First-principles data

Calculations on Sb on In's site in zinc-blende InP (F-43m) (charge +1, 1 unpaired electron, no free-carrier scattering, 1e20 defects/cm³) with PBEsol (partly with r²SCAN force constants) + T-matrix and Boltzmann transport (remark: the same calculation in r2SCAN missed its lab check on dopants that give free carriers; leaves out scattering by the defect's spin or reorientation; from a small supercell, whose images affect the defect strongly) yield an average defect scattering rate of 0.5 THz phonons from mass contrast alone of 0.00023 ns⁻¹, an average defect scattering rate of 1 THz phonons from mass contrast alone of 0.0059 ns⁻¹, an average defect scattering rate of 1.5 THz phonons from mass contrast alone of 0.098 ns⁻¹, an average defect scattering rate of 2 THz phonons from mass contrast alone of 0.43 ns⁻¹ and an average defect scattering rate of 3 THz phonons from mass contrast alone of 0.046 ns⁻¹.
Calculations on a Hf-for-Si substitution (HfSi) in 4H-SiC (4H, Si(k) site, neutral charge state, defect concentration 1×10²⁰ cm⁻³) with r²SCAN + T-matrix and Boltzmann transport (remark: this method missed its lab check) yield an average defect scattering rate of 2 THz phonons from mass contrast alone of 3.2 ns⁻¹, an average defect scattering rate of 3 THz phonons from mass contrast alone of 36 ns⁻¹, an average defect scattering rate of 4 THz phonons from mass contrast alone of 520 ns⁻¹, an average defect scattering rate of 6 THz phonons from mass contrast alone of 140 ns⁻¹, an average defect scattering rate of 8 THz phonons from mass contrast alone of 63 ns⁻¹ and an average defect scattering rate of 12 THz phonons from mass contrast alone of 67 ns⁻¹.
With r²SCAN + T-matrix and Boltzmann transport, we obtain for a Mg-for-In substitution (MgIn) in InAs (net charge -1 per defect, number density 1 x 10^20/cm^3, scattering by free charge carriers excluded) (remark: this method missed its lab check on dopants that give free carriers; the change in the bonds probably reaches beyond the atoms calculated; the host's gap nearly or wholly closes in this functional) an average defect scattering rate of 0.5 THz phonons from mass contrast alone of 0.037 ns⁻¹, an average defect scattering rate of 1 THz phonons from mass contrast alone of 0.78 ns⁻¹, an average defect scattering rate of 1.5 THz phonons from mass contrast alone of 7.8 ns⁻¹ and an average defect scattering rate of 2 THz phonons from mass contrast alone of 40 ns⁻¹.
Calculations on Cr on C's site in C (Fd-3m) (neutral, 2 unpaired electrons, 1e20 defects/cm³) with r²SCAN + T-matrix and Boltzmann transport (remark: this method missed its lab check; leaves out scattering by the defect's spin or reorientation) yield an average defect scattering rate of 4 THz phonons from mass contrast alone of 0.58 ns⁻¹, an average defect scattering rate of 6 THz phonons from mass contrast alone of 4.2 ns⁻¹, an average defect scattering rate of 8 THz phonons from mass contrast alone of 24 ns⁻¹, an average defect scattering rate of 12 THz phonons from mass contrast alone of 360 ns⁻¹, an average defect scattering rate of 16 THz phonons from mass contrast alone of 97 ns⁻¹ and an average defect scattering rate of 24 THz phonons from mass contrast alone of 74 ns⁻¹.
Calculations on a substitutional Rh dopant (RhGe) in Ge (net charge -1 per defect, number density 1 x 10^20/cm^3, scattering by free charge carriers excluded) with HSE06 (partly with r²SCAN force constants) + T-matrix and Boltzmann transport (remark: the same calculation in r2SCAN missed its lab check on dopants that give free carriers; rough, as its electronic state depends on the k-points; rough, as an atom is too loosely held to be harmonic; the force constants are rough) yield an average defect scattering rate of 0.5 THz phonons from mass contrast alone of 0.0019 ns⁻¹, an average defect scattering rate of 1 THz phonons from mass contrast alone of 0.035 ns⁻¹, an average defect scattering rate of 1.5 THz phonons from mass contrast alone of 0.28 ns⁻¹, an average defect scattering rate of 2 THz phonons from mass contrast alone of 2.8 ns⁻¹, an average defect scattering rate of 3 THz phonons from mass contrast alone of 4.3 ns⁻¹ and an average defect scattering rate of 4 THz phonons from mass contrast alone of 1.9 ns⁻¹.
Calculations on Cl on O's site in wurtzite BeO (P63mc) (charge +1, no free-carrier scattering, 1e20 defects/cm³) with HSE06 (partly with r²SCAN force constants) + T-matrix and Boltzmann transport (remark: the same calculation in r2SCAN missed its lab check on dopants that give free carriers) yield an average defect scattering rate of 3 THz phonons from mass contrast alone of 0.25 ns⁻¹, an average defect scattering rate of 4 THz phonons from mass contrast alone of 0.89 ns⁻¹, an average defect scattering rate of 6 THz phonons from mass contrast alone of 6.9 ns⁻¹, an average defect scattering rate of 8 THz phonons from mass contrast alone of 43 ns⁻¹, an average defect scattering rate of 12 THz phonons from mass contrast alone of 47 ns⁻¹ and an average defect scattering rate of 16 THz phonons from mass contrast alone of 51 ns⁻¹.
Calculations on an In-for-B substitution (InB) in cubic BN (#216) (electrically neutral, 1x10^20 defects/cc) with HSE06 (partly with r²SCAN force constants) + T-matrix and Boltzmann transport (remark: the same calculation in r2SCAN missed its lab check; from a small supercell, whose images affect the defect strongly) yield an average defect scattering rate of 3 THz phonons from mass contrast alone of 2.2 ns⁻¹, an average defect scattering rate of 4 THz phonons from mass contrast alone of 11 ns⁻¹, an average defect scattering rate of 6 THz phonons from mass contrast alone of 400 ns⁻¹, an average defect scattering rate of 8 THz phonons from mass contrast alone of 340 ns⁻¹, an average defect scattering rate of 12 THz phonons from mass contrast alone of 71 ns⁻¹ and an average defect scattering rate of 16 THz phonons from mass contrast alone of 59 ns⁻¹.
With HSE06 (partly with r²SCAN force constants) + T-matrix and Boltzmann transport, we obtain for a Zn-for-Sn substitution (ZnSn) in cassiterite (SnO2) (net charge -2 per defect, number density 1 x 10^20/cm^3, scattering by free charge carriers excluded) (remark: the same calculation in r2SCAN missed its lab check on dopants that give free carriers; the change in the bonds probably reaches beyond the atoms calculated) an average defect scattering rate of 1.5 THz phonons from mass contrast alone of 0.15 ns⁻¹, an average defect scattering rate of 2 THz phonons from mass contrast alone of 0.53 ns⁻¹, an average defect scattering rate of 3 THz phonons from mass contrast alone of 3.5 ns⁻¹, an average defect scattering rate of 4 THz phonons from mass contrast alone of 19 ns⁻¹, an average defect scattering rate of 6 THz phonons from mass contrast alone of 34 ns⁻¹ and an average defect scattering rate of 8 THz phonons from mass contrast alone of 25 ns⁻¹.
Calculations on a substitutional Ag dopant (AgSi) in Si (net charge +1 per defect, number density 1 x 10^20/cm^3, scattering by free charge carriers excluded) with HSE06 (partly with r²SCAN force constants) + T-matrix and Boltzmann transport (remark: the same calculation in r2SCAN missed its lab check on dopants that give free carriers; rough, as its electronic state depends on the k-points; rough, as an atom is too loosely held to be harmonic; the force constants are rough) yield an average defect scattering rate of 1 THz phonons from mass contrast alone of 0.24 ns⁻¹, an average defect scattering rate of 1.5 THz phonons from mass contrast alone of 1.6 ns⁻¹, an average defect scattering rate of 2 THz phonons from mass contrast alone of 8.3 ns⁻¹, an average defect scattering rate of 3 THz phonons from mass contrast alone of 240 ns⁻¹, an average defect scattering rate of 4 THz phonons from mass contrast alone of 91 ns⁻¹ and an average defect scattering rate of 6 THz phonons from mass contrast alone of 57 ns⁻¹.
Calculations on an As-for-Hf substitution (AsHf) in m-HfO2 (net charge -1 per defect, number density 1 x 10^20/cm^3, scattering by free charge carriers excluded) with HSE06 (partly with r²SCAN force constants) + T-matrix and Boltzmann transport (remark: the same calculation in r2SCAN missed its lab check on dopants that give free carriers; the host's anharmonic force constants fit less well than usual) yield an average defect scattering rate of 1.5 THz phonons from mass contrast alone of 0.36 ns⁻¹, an average defect scattering rate of 2 THz phonons from mass contrast alone of 1.2 ns⁻¹, an average defect scattering rate of 3 THz phonons from mass contrast alone of 7.9 ns⁻¹, an average defect scattering rate of 4 THz phonons from mass contrast alone of 29 ns⁻¹, an average defect scattering rate of 6 THz phonons from mass contrast alone of 43 ns⁻¹ and an average defect scattering rate of 8 THz phonons from mass contrast alone of 43 ns⁻¹.
With PBEsol (partly with r²SCAN force constants) + T-matrix and Boltzmann transport, we obtain for a Sb-for-Al substitution (SbAl) in sapphire (Al2O3) (net charge +2 per defect, number density 1 x 10^20/cm^3, scattering by free charge carriers excluded) (remark: the same calculation in r2SCAN missed its lab check on dopants that give free carriers) an average defect scattering rate of 2 THz phonons from mass contrast alone of 1.4 ns⁻¹, an average defect scattering rate of 3 THz phonons from mass contrast alone of 13 ns⁻¹, an average defect scattering rate of 4 THz phonons from mass contrast alone of 140 ns⁻¹, an average defect scattering rate of 6 THz phonons from mass contrast alone of 120 ns⁻¹, an average defect scattering rate of 8 THz phonons from mass contrast alone of 72 ns⁻¹ and an average defect scattering rate of 12 THz phonons from mass contrast alone of 39 ns⁻¹.
Calculations on a Sb-for-Ga substitution (SbGa) in rhombohedral ZnInGaO4 (#160) (ordered structure, +2 charge state, defect concentration 1×10²⁰ cm⁻³, electron-phonon scattering neglected) with r²SCAN + T-matrix and Boltzmann transport (remark: this method missed its lab check on dopants that give free carriers; the real, disordered material conducts heat much less well) yield an average defect scattering rate of 0.5 THz phonons from mass contrast alone of 0.0032 ns⁻¹, an average defect scattering rate of 1 THz phonons from mass contrast alone of 0.053 ns⁻¹, an average defect scattering rate of 1.5 THz phonons from mass contrast alone of 0.31 ns⁻¹, an average defect scattering rate of 2 THz phonons from mass contrast alone of 1.1 ns⁻¹, an average defect scattering rate of 3 THz phonons from mass contrast alone of 2.4 ns⁻¹ and an average defect scattering rate of 4 THz phonons from mass contrast alone of 23 ns⁻¹.
With HSE06 (partly with r²SCAN force constants) + T-matrix and Boltzmann transport, we obtain for a Mo-for-Ga substitution (MoGa) in GaP (net charge -1 per defect, number density 1 x 10^20/cm^3, scattering by free charge carriers excluded) (remark: the same calculation in r2SCAN missed its lab check on dopants that give free carriers; from a small supercell, whose images affect the defect strongly) an average defect scattering rate of 0.5 THz phonons from mass contrast alone of 0.0013 ns⁻¹, an average defect scattering rate of 1 THz phonons from mass contrast alone of 0.024 ns⁻¹, an average defect scattering rate of 1.5 THz phonons from mass contrast alone of 0.17 ns⁻¹, an average defect scattering rate of 2 THz phonons from mass contrast alone of 0.98 ns⁻¹ and an average defect scattering rate of 3 THz phonons from mass contrast alone of 14 ns⁻¹.
Calculations on an As-for-Al substitution (AsAl) in AlN (electrically neutral, 1x10^20 defects/cc) with r²SCAN + T-matrix and Boltzmann transport (remark: this method missed its lab check) yield an average defect scattering rate of 2 THz phonons from mass contrast alone of 0.43 ns⁻¹, an average defect scattering rate of 3 THz phonons from mass contrast alone of 2.9 ns⁻¹, an average defect scattering rate of 4 THz phonons from mass contrast alone of 15 ns⁻¹, an average defect scattering rate of 6 THz phonons from mass contrast alone of 180 ns⁻¹, an average defect scattering rate of 8 THz phonons from mass contrast alone of 60 ns⁻¹ and an average defect scattering rate of 12 THz phonons from mass contrast alone of 56 ns⁻¹.
With PBEsol (partly with r²SCAN force constants) + T-matrix and Boltzmann transport, we obtain for Si on P's site in zinc-blende AlP (F-43m) (charge -1, no free-carrier scattering, 1e20 defects/cm³) (remark: the same calculation in r2SCAN missed its lab check on dopants that give free carriers; the change in the bonds probably reaches beyond the atoms calculated) an average defect scattering rate of 1 THz phonons from mass contrast alone of 0.00048 ns⁻¹, an average defect scattering rate of 1.5 THz phonons from mass contrast alone of 0.0027 ns⁻¹, an average defect scattering rate of 2 THz phonons from mass contrast alone of 0.010 ns⁻¹, an average defect scattering rate of 3 THz phonons from mass contrast alone of 0.11 ns⁻¹, an average defect scattering rate of 4 THz phonons from mass contrast alone of 0.44 ns⁻¹ and an average defect scattering rate of 6 THz phonons from mass contrast alone of 0.49 ns⁻¹.
With r²SCAN + T-matrix and Boltzmann transport, we obtain for a P-for-O substitution (PO) in MgO (1 × 10²⁰ cm⁻³ neutral defects, each with 1 unpaired spin) (remark: this method missed its lab check; leaves out scattering by the defect's spin or reorientation; the change in the bonds probably reaches beyond the atoms calculated) an average defect scattering rate of 2 THz phonons from mass contrast alone of 0.033 ns⁻¹, an average defect scattering rate of 3 THz phonons from mass contrast alone of 0.17 ns⁻¹, an average defect scattering rate of 4 THz phonons from mass contrast alone of 0.59 ns⁻¹, an average defect scattering rate of 6 THz phonons from mass contrast alone of 3.7 ns⁻¹, an average defect scattering rate of 8 THz phonons from mass contrast alone of 8.9 ns⁻¹ and an average defect scattering rate of 12 THz phonons from mass contrast alone of 19 ns⁻¹.
Calculations on a H-for-O substitution (HO) in ZnO (net charge +1 per defect, number density 1 x 10^20/cm^3, scattering by free charge carriers excluded) with HSE06 (partly with r²SCAN force constants) + T-matrix and Boltzmann transport (remark: the same calculation in r2SCAN missed its lab check on dopants that give free carriers; rough, as an atom is too loosely held to be harmonic) yield an average defect scattering rate of 1.5 THz phonons from mass contrast alone of 0.034 ns⁻¹, an average defect scattering rate of 2 THz phonons from mass contrast alone of 0.099 ns⁻¹, an average defect scattering rate of 3 THz phonons from mass contrast alone of 0.68 ns⁻¹ and an average defect scattering rate of 4 THz phonons from mass contrast alone of 0.86 ns⁻¹.
With HSE06 (partly with r²SCAN force constants) + T-matrix and Boltzmann transport, we obtain for Zr on Si's site in β-Si3N4 (P63/m) (neutral, 1e20 defects/cm³) (remark: the same calculation in r2SCAN missed its lab check; this method makes the pure crystal's conductivity far too high) an average defect scattering rate of 2 THz phonons from mass contrast alone of 0.78 ns⁻¹, an average defect scattering rate of 3 THz phonons from mass contrast alone of 6.8 ns⁻¹, an average defect scattering rate of 4 THz phonons from mass contrast alone of 23 ns⁻¹, an average defect scattering rate of 6 THz phonons from mass contrast alone of 150 ns⁻¹, an average defect scattering rate of 8 THz phonons from mass contrast alone of 88 ns⁻¹ and an average defect scattering rate of 12 THz phonons from mass contrast alone of 59 ns⁻¹.
With HSE06 (partly with r²SCAN force constants) + T-matrix and Boltzmann transport, we obtain for a Hf-for-Ga substitution (HfGa) in alpha-Ga2O3 (#167) (net charge +1 per defect, number density 1 x 10^20/cm^3, scattering by free charge carriers excluded) (remark: the same calculation in r2SCAN missed its lab check on dopants that give free carriers) an average defect scattering rate of 1.5 THz phonons from mass contrast alone of 0.87 ns⁻¹, an average defect scattering rate of 2 THz phonons from mass contrast alone of 4.3 ns⁻¹, an average defect scattering rate of 3 THz phonons from mass contrast alone of 93 ns⁻¹, an average defect scattering rate of 4 THz phonons from mass contrast alone of 60 ns⁻¹, an average defect scattering rate of 6 THz phonons from mass contrast alone of 42 ns⁻¹ and an average defect scattering rate of 8 THz phonons from mass contrast alone of 38 ns⁻¹.
Calculations on a Mo-for-B substitution (MoB) in zinc-blende BP (#216) (net charge -1 per defect, number density 1 x 10^20/cm^3, scattering by free charge carriers excluded) with r²SCAN + T-matrix and Boltzmann transport (remark: this method missed its lab check on dopants that give free carriers) yield an average defect scattering rate of 1.5 THz phonons from mass contrast alone of 0.30 ns⁻¹, an average defect scattering rate of 2 THz phonons from mass contrast alone of 1.1 ns⁻¹, an average defect scattering rate of 3 THz phonons from mass contrast alone of 9.5 ns⁻¹, an average defect scattering rate of 4 THz phonons from mass contrast alone of 84 ns⁻¹, an average defect scattering rate of 6 THz phonons from mass contrast alone of 180 ns⁻¹ and an average defect scattering rate of 8 THz phonons from mass contrast alone of 80 ns⁻¹.
With PBEsol (partly with r²SCAN force constants) + T-matrix and Boltzmann transport, we obtain for Al on Ge's site in zinc-blende GeSi (F-43m) (ordered model, charge -1, no free-carrier scattering, 1e20 defects/cm³) (remark: the same calculation in r2SCAN missed its lab check on dopants that give free carriers; the real, disordered material conducts heat much less well) an average defect scattering rate of 0.5 THz phonons from mass contrast alone of 0.0047 ns⁻¹, an average defect scattering rate of 1 THz phonons from mass contrast alone of 0.076 ns⁻¹, an average defect scattering rate of 1.5 THz phonons from mass contrast alone of 0.41 ns⁻¹, an average defect scattering rate of 2 THz phonons from mass contrast alone of 1.7 ns⁻¹, an average defect scattering rate of 3 THz phonons from mass contrast alone of 20 ns⁻¹ and an average defect scattering rate of 4 THz phonons from mass contrast alone of 49 ns⁻¹.
With PBEsol (partly with r²SCAN force constants) + T-matrix and Boltzmann transport, we obtain for a Ga-for-Al substitution (GaAl) in AlAs (electrically neutral, 1x10^20 defects/cc) (remark: the same calculation in r2SCAN missed its lab check) an average defect scattering rate of 0.5 THz phonons from mass contrast alone of 0.0067 ns⁻¹, an average defect scattering rate of 1 THz phonons from mass contrast alone of 0.14 ns⁻¹, an average defect scattering rate of 1.5 THz phonons from mass contrast alone of 1.2 ns⁻¹, an average defect scattering rate of 2 THz phonons from mass contrast alone of 11 ns⁻¹, an average defect scattering rate of 3 THz phonons from mass contrast alone of 15 ns⁻¹ and an average defect scattering rate of 4 THz phonons from mass contrast alone of 12 ns⁻¹.
Calculations on P on Ga's site in zinc-blende GaAs (F-43m) (charge +2, no free-carrier scattering, 1e20 defects/cm³) with HSE06 (partly with r²SCAN force constants) + T-matrix and Boltzmann transport (remark: the same calculation in r2SCAN missed its lab check on dopants that give free carriers) yield an average defect scattering rate of 0.5 THz phonons from mass contrast alone of 0.0032 ns⁻¹, an average defect scattering rate of 1 THz phonons from mass contrast alone of 0.057 ns⁻¹, an average defect scattering rate of 1.5 THz phonons from mass contrast alone of 0.37 ns⁻¹, an average defect scattering rate of 2 THz phonons from mass contrast alone of 2.3 ns⁻¹, an average defect scattering rate of 3 THz phonons from mass contrast alone of 18 ns⁻¹ and an average defect scattering rate of 4 THz phonons from mass contrast alone of 3.6 ns⁻¹.
Calculations on a Nb-for-Ga substitution (NbGa) in GaN (net charge +2 per defect, number density 1 x 10^20/cm^3, scattering by free charge carriers excluded) with r²SCAN + T-matrix and Boltzmann transport (remark: this method missed its lab check on dopants that give free carriers) yield an average defect scattering rate of 1 THz phonons from mass contrast alone of 0.0052 ns⁻¹, an average defect scattering rate of 1.5 THz phonons from mass contrast alone of 0.028 ns⁻¹, an average defect scattering rate of 2 THz phonons from mass contrast alone of 0.10 ns⁻¹, an average defect scattering rate of 3 THz phonons from mass contrast alone of 0.76 ns⁻¹, an average defect scattering rate of 4 THz phonons from mass contrast alone of 5.9 ns⁻¹ and an average defect scattering rate of 6 THz phonons from mass contrast alone of 9.2 ns⁻¹.